Computed values

interstitial C at the Σ5(310)[001] STGB in CsCl-type RuAl (GB solute coverage = 1.18 atoms nm⁻²) was studied in r²SCAN, where its shortest C-Ru contact equals 1.97 Å, its shortest C-Al contact equals 2.42 Å, its QTAIM (Bader) atomic charge of the C solute equals -0.86 e and its increase in normal expansion over the pure, solute-free grain boundary equals 0.06 Å.

Within r²SCAN, interstitial C at the asymmetric 22° grain boundary (10 -9 -1 7)/(5 -11 6 7) in hcp Ru (site ranked 63 of 101 from the most stable by a learned potential, 0.84 solute atoms per nm²) is found to have a shortest C-Ru contact of 1.93 Å, a QTAIM (Bader) atomic charge of the C solute of -0.73 e and a Voronoi volume of the C solute of 10.4 Å^3.